Computed values

Ca$_6$Sn$_2$NS (Fm$\bar{3}$m), Al atom occupying a Sn lattice site, 1-in-8 replacement / r2SCAN meta-GGA / length of lattice vector a: 10.19 Å / average nearest-neighbor distance at the 12-coordinate dopant site: 3.657 Å / change in cell volume per atom: 0.223 %
ZrPdSi (Pnma), Ti atom occupying a Zr lattice site, 1-in-8 replacement / r2SCAN meta-GGA / length of lattice vector a: 6.610 Å / b: 3.876 Å / unit-cell parameter c: 7.591 Å / average nearest-neighbor distance at the 15-coordinate dopant site: 3.030 Å / change in cell volume per atom: -1.233 %